{"formula": "ordered In0.4Al0.6Sb", "sg": "C2, #5", "case": "temperature: 300, bands: hse06, carriers: electrons, doping: 19", "xc": "r2SCAN's bands fitted to HSE06's (with spin-orbit coupling)", "bandgap of the input band structure (HSE06 with SOC) [eV]": 1.30}
{"formula": "CrNi", "sg": "P4/mmm, #123", "xc": "r2SCAN, Reuss's bound at 300 K", "r2SCAN Reuss-averaged bulk modulus at 300 K [GPa]": 147.3}
{"formula": "Re4Al7Ge", "sg": "P3_212, #153", "xc": "r2SCAN", "theoretical E_gap [eV]": 0.00}
{"formula": "Cs3Bi2V3O12", "sg": "C2/c, #15", "case": "(010) surface plane", "xc": "r2SCAN", "IP [eV]": 5.18}
{"formula": "Ag2AuTaTe4", "sg": "P-42m, #111", "case": "(001) surface plane", "xc": "r2SCAN+rVV10", "E_surf [J/m²]": 0.42}
{"formula": "NbVO2Cl4", "sg": "P1, #1", "case": "(110) surface plane", "xc": "r2SCAN", "remark": "perhaps lowered by a distortion", "E_surf [J/m²]": 0.22}
{"formula": "BeAlAsTe", "sg": "R3m, #160", "xc": "r2SCAN", "theoretical E_gap [eV]": 2.02}
{"formula": "CdZnSbAs", "sg": "Pca2_1, #29", "xc": "AMSET without the carriers' screening of phonons (r2SCAN's bands fitted to HSE06's, with spin-orbit coupling)", "fraction of hole scattering due to polar phonons in the pure crystal at 600 K [%]": 97, "p-type power factor anisotropy at 600 K (AMSET, best-axis peak over worst-axis value at the same doping)": 3.2, "maximum p-type power factor along the best axis at 600 K from AMSET [μW/(cm K²)]": 42.2, "σ (p = 10¹⁹ cm⁻³, 600 K, AMSET) [S/cm]": 163, "μ_h (p = 10¹⁹ cm⁻³, 600 K, AMSET) [cm²/Vs]": 102}
{"formula": "CdAs", "sg": "Pbca, #61", "case": "temperature: 300, bands: hse06, carriers: holes, doping: 19", "xc": "perturbation theory (r2SCAN)", "electronic relative permittivity ε_el provided to AMSET": 17.5}
{"formula": "Ba2RuH6", "sg": "Fm-3m", "case": "gap: G0W0, wavelength: 193, period: 100, width: 30, height: 150", "xc": "r2SCAN with the gap of G0W0 from r2SCAN, with independent particles", "film n at 193 nm": 2.52, "thin-film extinction coefficient (k) at λ = 193 nm": 1.11}
{"formula": "RbNaAl2Te4", "sg": "P4/mcc, #124", "xc": "HSEsol", "theoretical minimum direct band gap [eV]": 2.28, "crystallographic density D_x [g/cm^3]": 4.58, "energy above the convex hull of competing phases [meV atom⁻¹]": 13}
{"formula": "Na2CaPd2", "sg": "Pnma, #62", "xc": "r2SCAN", "net magnetic moment μ [Bohr magnetons per atom]": 0.00}
{"formula": "YCuZnAs2", "sg": "P3m1, #156", "case": "temperature: 900, bands: hse06, carriers: electrons, doping: 19", "xc": "AMSET without the carriers' screening of phonons (r2SCAN's bands fitted to HSE06's, with spin-orbit coupling)", "n-type Seebeck coefficient S (10¹⁹ cm⁻³, 900 K, AMSET) [μV/K]": -140, "n-type PF_max at 900 K calculated with AMSET [μW/(cm K²)]": 66.4, "AMSET power factor at 900 K and optimal electron doping along the most favourable axis [μW/(cm K²)]": 95.2, "AMSET n-type PF_best/PF_worst at 900 K and the optimal doping for the best axis": 7.9, "peak n-type ZT at 900 K with an assumed lattice thermal conductivity": 1.74}
{"formula": "K2FeGeO4", "sg": "Pca21", "xc": "r2SCAN+U", "remark": "the magnetic order is undecided", "net magnetic moment μ [Bohr magnetons per atom]": 0.00}
{"formula": "HgGa2SiAs4", "sg": "I-42m, #121", "xc": "HSE06", "theoretical E_gap [eV]": 1.00}
{"formula": "Mg2VO3", "sg": "P-3m1, #164", "xc": "r2SCAN+U", "MFP above which phonons contribute half of κ_L at 300 K from the Boltzmann transport equation with r²SCAN+U [nm]": 27.3, "four-phonon scattering fraction for heat-carrying modes at 300 K from the Boltzmann transport equation with r2SCAN+U [%]": 7.0}
{"formula": "Rb4NaLu3Ta2O12", "sg": "P2_1, #4", "xc": "r2SCANh", "average volume per atom [Å3/atom]": 16.7}
{"formula": "CsRbInSb2", "sg": "Cmcm, #63", "xc": "r2SCAN+rVV10", "ΔE_f [eV/atom]": -0.53}
{"formula": "Ta8InSn", "sg": "R-3m, #166", "xc": "r2SCAN", "average volume per atom [Å3/atom]": 18.6}
{"formula": "IrPTe", "sg": "Pca21", "case": "temperature: 300", "xc": "r2SCAN", "lattice thermal conductivity along [001] at 300 K obtained by solving the BTE with r2SCAN force constants [W m⁻¹ K⁻¹]": 33.90, "r2SCAN gain in phonon thermal conductivity at 300 K with all elements monoisotopic [%]": 9.9}
{"formula": "Ca3LaGe4", "sg": "Pmm2, #25", "xc": "Meep, on r2SCAN", "wire-grid polarizer extinction ratio at 365 nm [dB]": 34.3, "pass-axis transmittance of the wire grid at 365 nm [%]": 65}
{"formula": "AgCdZnInS4", "sg": "I-4, #82", "case": "temperature: 300", "xc": "Boltzmann equation in PET-MAD, on a structure that the potential relaxed and DFT didn't", "direction-averaged lattice thermal conductivity at 300 K from the phonon BTE with a machine-learning interatomic potential [W m⁻¹ K⁻¹]": 1.68, "MLIP-BTE lattice thermal conductivity κ_L in the best-conducting direction at 300 K [W m⁻¹ K⁻¹]": 1.80, "LTC in the most thermally resistive direction at 300 K from the phonon Boltzmann equation with MLIP force constants [W m⁻¹ K⁻¹]": 1.45, "κ_ph anisotropy ratio (max/min, 300 K, MLFF + BTE)": 1.24, "average isotopically pure lattice thermal conductivity at 300 K (BTE, machine-learning potential) [W m⁻¹ K⁻¹]": 1.69, "mean relative phonon linewidth at 300 K (BTE, machine-learning potential) [%]": 2.41}
{"formula": "Hf3Sn5S12", "sg": "Pm, #6", "xc": "r2SCAN+rVV10", "theoretical E_gap [eV]": 1.15}
{"formula": "YTaRu4SnGe", "sg": "P4/mmm, #123", "xc": "r2SCAN", "crystallographic density D_x [g/cm^3]": 11.18, "energy above the convex hull of competing phases [meV atom⁻¹]": 35, "cohesive energy of the solid [eV/atom]": 6.04}